First-principles data

crystal, space group, system, functional, remark, "defect–dislocation interaction energy at defect charge q = 0, with attraction counted as positive [eV]", "defect–dislocation interaction energy at defect charge q = +1, with attraction counted as positive [eV]"
Si, Fd-3m, "Nb_Si at the vacancy-type Frank partial, Burgers vector 1/3⟨111⟩, line along ⟨110⟩, fault plane (111), core structure: 5/7 ring, with every atom fourfold, one defect per 15.4 Å of line", r²SCAN, this method missed its lab check, 2.29, 2.21